polar orthorhombic (Pca21) ZrO2 with Ca on 3.12% of the cation sites, compensating vacancies on 1.56% of the O sites and uncompensated vacancies on 3.12% of the O sites, stress-free, one quasi-random Zr31CaO61 cell, uniform polarization reversal through the tetragonal structure
functional: DFT-r2SCAN
remark: not checked against measurements
activation barrier for ferroelectric switching: 34.0 meV per formula unit
energy of the switched state referenced to the as-built state, dopants staying on the same sites: 21.0 meV per formula unit
half of the polarisation reversal 2P_s along the c-axis: 45.6 μC/cm2

titanium disilicide [P6222, no. 180], C40 structure, (0001)[01-10] shear, all other stress components relaxed
functional: RPBE
true stress in shear at 28% strain: 12.3 GPa

reaction Al(dmap)* → Al* + dmap* on Al/Cu-terminated θ-CuAl2(101), dmap: 1-dimethylamino-2-propoxide
functional: optB88-vdW//rev-vdW-DF2
remark: this method puts whole depositions too far uphill
ΔE of reaction with adsorbates at infinite separation: 0.34 eV

α-cristobalite SiO2(101) with 4.9 single silanols per nm², reaction O-H* + SiMe4 → O-SiMe3* + CH4 (first ligand exchange), 1.63 nm² cell
functional: transition-state theory on HSE06-D3(BJ)//r²SCAN+rVV10
remark: r2SCAN+rVV10 missed its lab check on barriers
log10(k/s⁻¹) from the adsorbed state at 300 °C: -5.3
log10(k/s⁻¹) from the adsorbed state at 400 °C: -2.9

a shorted capacitor of wurtzite ZnO (0001) between RuAl(110) electrodes, 8 cation planes thick, CsCl-type RuAl strained to fit the film, abrupt single-domain model
functional: LDA on r²SCAN+rVV10 geometries
remark: the same calculation in HSE06 missed its lab check; the electrode is strained by up to 6.2%; an electrode reconstructed; carriers spilled into the film in r2SCAN+rVV10, so barriers and fields reflect a pinned band edge, not the interface
φBn at the interface where P points from the electrode into the film: -1.05 eV
n-type Schottky barrier with polarisation pointing towards the interface: -0.04 eV
Φp (P pointing away from the interface): 1.80 eV
depth of the valence-band maximum below the electrode Fermi level (P toward the interface): 0.79 eV

isolated Sc atom on substrate-free 1H-WS2 single layer with a same-side S vacancy pair on nearest-neighbour sites of the upper face
functional: RPBE on r²SCAN+rVV10 geometries
remark: not checked against measurements
penetration barrier from above, relative to the landing site: 5.40 eV
energy barrier for penetration through the sheet from below, measured from the landing site: 3.36 eV

Pca2_1 Hf0.5Zr0.5O2(111) ferroelectric capacitor with Ir(111) electrodes under short-circuit boundary conditions, 6 cation planes thick, ordered alloy, fcc Ir strained to fit the film, abrupt single-domain model, polarization counted from cubic fluorite, with 1/2 O removed for each outermost cation at its top interface, at the top electrode
functional: PBEsol on r²SCAN+rVV10 geometries
remark: the same calculation in r2SCAN+rVV10 missed its lab check; includes any change in the interface's bonding
electron barrier change ΔΦn upon polarization switching (away from the electrode minus toward it): 0.01 eV

HI(ads) → H(ads) + I(ads) over Mo(110) at 2.9 nm⁻² (CH3)3CN precoverage, A = 1.75 nm²
functional: RPBE//rev-vdW-DF2
remark: the saddle is mainly another motion than the bond's breaking
reverse reaction barrier with respect to separately adsorbed products: 2.61 eV

uncoated GaN(10-10) substrate, ordered monolayer of the amine C8H19N (R-NH2 → RNH2*, R = octyl), 2.43 molecules per square nanometre, with 2 in the computational cell
functional: BEEF-vdW on rev-vdW-DF2 geometries
remark: this kind of calculation missed its lab check; such changes were mostly too negative; protons moved, so the layer isn't quite the equation's product
change in work function after coating, taken as the vacuum-level step with band bending neglected: -0.78 eV

a-In-Ga-Sn-O (In:Ga:Sn = 4:1:1) containing an H_i defect
functional: DFT-HSE06
remark: a learned potential made the glass; not checked against measurements; leaves out levels buried in the valence band; some of its traps are shallow in r2SCAN, and may ionise in a larger cell
site-to-site standard deviation of the filled KS defect state, q = -1, hydroxyl plus two trapped electrons: 0.49 eV

bare Al(111), Zr atom (bonded to 3 N and 5 C, and to Al of the surface) of intact adsorbed ZrCp(NMe2)3, coverage 0.91 per nm²
functional: r²SCAN ΔSCF on r²SCAN+rVV10 geometries
remark: not checked against measurements; partly dissociated, with a bond stretched by over 18%; less sure for a transition metal in a compound
core-level Zr 3d5/2 binding-energy shift (relative to Zr bonded to 3 N and 5 C in gaseous ZrCp(NMe2)3, after adding the adsorbate-free surface's work function): -0.65 eV
initial-state part of the Zr 3d5/2 shift (relative to Zr bonded to 3 N and 5 C in gaseous ZrCp(NMe2)3, after adding the adsorbate-free surface's work function): 2.13 eV
final-state (screening) part of the Zr 3d5/2 shift (relative to Zr bonded to 3 N and 5 C in gaseous ZrCp(NMe2)3, after adding the adsorbate-free surface's work function): -2.78 eV

freestanding (210)-oriented antipolar Pbca Hf0.5Zr0.5O2 thin film with a thickness of 8 cation layers, 10.0 x 5.2 x 5.1 Å reference cell for hkl, interleaved Hf and Zr planes, top and bottom surfaces each with 3 H2O adsorbed per 73 Å² cell
functional: one-shot HSE06 on r²SCAN+rVV10 orbitals and geometries
remark: not checked against measurements; sensitive to the arrangement of H; the k-mesh can miss a band edge
electron affinity Eea of the termination with the higher vacuum energy, using the bulk conduction band edge: 1.68 eV
Eea relative to the bulk conduction-band edge (face with the lower vacuum energy): 1.60 eV

shorted parallel-plate capacitor made of (0001)-oriented WZ Zn0.67Mg0.33O and (111)-oriented, nitrogen-terminated HfN electrodes, abrupt single-domain model, film of 8 cation layers, zigzag-chain ordering of the minority cation, NaCl-type HfN coherently strained to the film, at the interface where P points from the electrode into the film
functional: r²SCAN+rVV10
remark: not checked against measurements; an electrode reconstructed
Mg(film)–Hf(electrode) contacts per unit interface area: 3.7 per nm²
d_min(Mg_film–Hf_electrode): 2.98 Å
mean contact distance d(Mg_film–Hf_electrode): 2.98 Å

4H-silicon carbide, rhenium at the carbon position, 4H, C k site, +3 charge state, off-center Re
functional: DFT-PBEsol
remark: from a small supercell, whose images affect the defect strongly
interatomic distance between Re and the closest of the carbon atoms neighboring it or its unrelaxed position: 2.23 Å
k_stretch(Re–C) for the C closest to Re among those adjacent to it or to its initial site: 8.2 eV/Å²
interatomic distance from Re to each of its 2 nearest Si among the neighbours of Re and of its original site: 2.29 Å
Re–Si stretching force constant for the 2 nearest Si atoms among the neighbors of Re and of its initial site: 14.4 eV/Å²
3rd shortest Re–Si distance, counting neighbors of Re and of its unrelaxed position: 2.32 Å
k_stretch(Re–Si) for the 3rd closest Si to Re among those adjacent to it or to its initial site: 13.4 eV/Å²

rutile tin dioxide [P42/mnm, no. 136], aluminum at the tin position next to niobium at the tin position, most stable geometry for each charge state
functional: DFT-HSE06
remark: the supercell may bias an open shell's anisotropy; not checked against measurements
dΔE_f/dε for (001) in-plane biaxial strain (positive in tension), q = +1, εF = 0 at the VBM: 91 meV/%
dE_f/dε (uniaxial stress ∥ [100], tensile ε > 0, q = +1, EF = E_VBM): 19 meV/%

a layer of atomic F on the Al-terminated NiAl(100) surface, 10.6 F atoms/nm²
functional: BEEF-vdW on rescaled rev-vdW-DF2 geometries
remark: the same calculation in rev-vdW-DF2 missed its lab check on pure metals; the clean slab may be magnetic; metastable, as a structure with a displaced host atom lies lower
layer adsorption energy per F atom, referenced to HF(g) minus ½ H2(g), exothermic negative: -2.01 eV

transition state of the gas-phase oxidative addition Mo(EtCp)2 + NH3 → MoH(EtCp)2(NH2), on the singlet surface
functional: ωB97X-D3(BJ)
imaginary frequency magnitude: 1249 1/cm
total Hirshfeld charge of the reactant 1 fragment: 0.15 e

diamond (Fd-3m structure) in which arsenic substitutes for 3.12% of the carbon atoms (5.5×10²¹ impurities per cubic centimeter), periodic neutral impurities, r2SCAN lattice of the undoped host, spin-orbit coupling neglected
functional: TASK on r²SCAN geometries
remark: the same calculation in HSE06 missed its lab check
electron optical effective mass: 0.456 mₑ
unscreened plasma frequency: 4.09 eV

SiO2 glass with six Si atoms per OH group (represented by Si36O75H6), reaction Si-OH + H2S → Si-SH + H2O of one molecule with one Si-OH bond, at a 1.62 Å scissile bond chosen as representative, where the attacked silicon has 4 O ligands and the leaving oxygen binds 1 H and 1 Si at 114° to the bond
functional: rev-vdW-DF2 on r²SCAN+rVV10 geometries
remark: the same calculation in r2SCAN+rVV10 missed its lab check on reaction energies; the glass is a bond-switching model
energy of reaction (referenced to the free gas and pristine glass, with the byproduct desorbed to the gas phase, negative when favorable): 0.61 eV

chlorine incorporated in place of oxygen in an amorphous oxide of In, Ga and Zn in the atomic ratio 3:2:1, first coordination shell of the O site before defect formation: Ga 1.88 Å, Zn 1.98 Å, In 2.36 Å, In 2.58 Å
functional: DFT-r2SCAN
remark: a learned potential made the glass; not checked against measurements; one site in one model
Fermi level, counted upwards from the conduction band minimum, at which the ion takes two electrons and parts into a neutral O vacancy and a distant ion (charge +1): 1.20 eV

O interstitial near the HfO2–Si(001) interface, 7.1 Å into the amorphous HfO2 from interface 2, the lower (001) face of Si against HfO2, bonded to 2 Hf + 1 O at charge 0, bonded to 3 Hf at charge -2
functional: DFT-r2SCAN
remark: one site in one model; shallow levels aren't counted; includes a wider rearrangement of the stack; its depth differs with its charge
single stable charge state over the full range of EF in the Si gap: -2 e

polar orthorhombic (Pca21) HfO2 with Sc on 6.25% of the cation sites and H on 3.12% of the anion sites, zero external stress, single Hf30Sc2O62H2 SQS cell, lowest-lying free (unconstrained) switching path found, 32-f.u. cell
functional: r²SCAN+rVV10
remark: not checked against measurements
activation barrier for ferroelectric switching: 49.5 meV per formula unit

wurtzite AlN [P63mc], Na on Al's site, charge +1, spin 3/2, about C3v symmetry, nucleus: N with 3 Al at 1.88 to 1.91 Å and 1 Na at 2.19 Å, with the most spin, mean of 3 alike
functional: DFT-HSE06
¹⁴N isotropic hyperfine coupling constant: 6.27 MHz
dipolar hyperfine coupling T of ¹⁴N (A∥ = A_iso + 2T): 11.4 MHz
e²Qq/h (¹⁴N): 5.12 MHz
η: 0.02
net spin within the atom's Voronoi cell: 0.726 electrons
l = 0 projected spin population in the atom's PAW sphere: 0.016 electrons

6-atom Nb cluster on the bare MgO(100) surface, most stable three-dimensional or standing geometry
functional: r²SCAN+rVV10
smallest Nb-Nb separation within the cluster: 2.21 Å
d_min to surface O: 2.16 Å
overall charge state of the cluster from Bader charge analysis: -0.05 e
ms of the cluster (Hirshfeld, net): 1.6 Bohr magnetons
adhesion energy from a single-point free-cluster reference at the supported geometry (positive if bound): 4.75 eV

Ga-Zn-O in the amorphous phase (Ga:Zn at. ratio 1:5), O atom (bonded to 5 Zn; to 4 Zn without the defect; 3.26 Å from the defect) at an O vacancy (charge 0; the missing O was bonded to 1 Ga and 3 Zn; nearest metals Zn at 1.5 Å, Zn at 1.6 Å, Zn at 1.6 Å, Ga at 2.6 Å and Zn at 3.2 Å)
functional: DFT-r2SCAN
remark: such values missed their lab check; a learned potential made the glass
¹⁷O C_Q: 1.62 MHz
quadrupole asymmetry parameter η: 0.80

reaction HCOOH* → HCO* + OH* on Ru(10-15) precovered with 1.8 (Cp) per nm², A = 1.69 nm²
functional: r²SCAN+rVV10//rev-vdW-DF2
remark: the same calculation in rev-vdW-DF2 missed its lab check on clean surfaces' barriers; the clean surface's cell may differ in width
transition-state energy relative to that on the clean surface, both referenced to the gas phase: 0.13 eV

near-interface Si vacancy at SiO2 on Si(001) (model 3), 4.9 Å on the Si side of interface 1, site bonded to 4 Si atoms
functional: DFT-HSE06
remark: one site in one model; this method missed its lab check
isotropic Si-29 hyperfine coupling constant of the atom with the largest spin density, charge state -1: -314.8 MHz

rhombohedral yttrium oxyfluoride [R-3m, no. 166], selenium at the oxygen position
functional: r²SCAN with HSE06 band edges
remark: such peaks were too low in GaN
PL band maximum ħω_max for radiative capture of a CBM electron in charge state +2: 1.47 eV

MoO2Cl2(a) → MoO2Cl(a) + Cl(a) on Si-terminated Mo3Si(110) predosed to a coverage of 11.8 O atoms/nm², A = 1.35 nm²
functional: optB88-vdW//rev-vdW-DF2
remark: the same calculation in rev-vdW-DF2 missed its lab check on clean surfaces' barriers; the layer has a lower arrangement that the search missed; the surface itself rearranges; the layer rearranges into a higher form than its reference, and a lower one may exist
transition-state energy relative to that on the clean surface, both referenced to the gas phase: 1.77 eV

hydroxylated monoclinic HfO2(-111), with 2.3 terminal OH and 2.3 bridging OH per nm², N atom (in C6H19N3OTa; bonded to 2 C and Ta; accepting an H bond from O; one of 2 alike) of the adsorbed product of the step O-Ta(NMe2)4* + H2O → O-Ta(NMe2)3(OH)* + HNMe2 (earlier: Ta(NMe2)5 binds at O-H and loses NMe2 as HNMe2), coverage 0.76 per nm²
functional: PBEsol ΔSCF on r²SCAN+rVV10 geometries
remark: its lab check passed, but had no case like this; the product may have lower forms
BE(N 1s) relative to E_vac of the surface prior to adsorption (single-line experimental calibration): 403.26 eV

Si(100)-(2×1), with one Cl on each dimer atom, surface Cl atom (bonded to Al of the adsorbate; 2.7 Å above the adsorbate-free surface's top heavy atom) beside reacted AlHMe2 (split into CH4AlCl (with Cl from the slab, on Cl) and CH3 (on Si)), coverage 0.85 per nm²
functional: r²SCAN+rVV10
remark: other products may be lower
Cl–Al bond length to the adsorbate: 2.12 Å

shorted parallel-plate capacitor made of (0001)-oriented WZ Al0.86B0.14N and (111)-oriented, niobium-terminated NbN electrodes, 8 cation layers thick, ordered alloy with zigzag minority-cation chains, rock-salt NbN strained to match the film, single domain
functional: RPBE on r²SCAN+rVV10 geometries
remark: not checked against measurements; an electrode reconstructed; an interface reacted
E⊥ in the film (normal to the film plane, negative if opposing P): 2.4 MV/cm